Calculated properties

Mg4Nb2PdAu5 [I4/mmm] by r2SCAN → formation energy -0.44 eV/atom